First-principles data

Crystal	Symmetry	Method	Electronic part of the relative permittivity (ε$_{el}$)	Refraction index	Δn	Reflectance in the transparent region below the gap	Electronic polarizability α$_{e}$ [Å³ per formula unit]
rubidium ditungstate	P2$_{1}$/c, no. 14	HSE06	3.56	1.89	0.209	0.094	18.7
Sr$_{3}$LaMnCrO$_{8}$	Amm2, no. 38	HSE06	4.56	2.13	0.016	0.131	23.7